compound	symmetry	theory	elastic constant (C11) [GPa]	elastic constant (C12) [GPa]	elastic constant (C13) [GPa]	elastic constant (C33) [GPa]	elastic constant (C44) [GPa]	elastic constant (C66) [GPa]
NbZrC2	#123	DFT (r2SCAN)	518	164	119	584	181	223